Task: estimate the LAK on r2SCAN geometries result for an O atom (bonded to 1 In, 1 Ga and 1 Zn; 2.82 Å from the defect) at an O vacancy holding two H (charge 0; as two H on metals; the missing O was bonded to 1 In and 2 Ga; nearest metals Ga at 1.6 Å, In at 2.2 Å, Ga at 2.5 Å, Zn at 2.9 Å and Ga at 3.6 Å) in amorphous InGaZnO<sub>4</sub> with a low mass density of 5.53 g cm⁻³ (remark: such values missed their lab check; a learned potential made the glass).
Answer: ¹⁷O quadrupolar coupling constant C_Q -4.20 MHz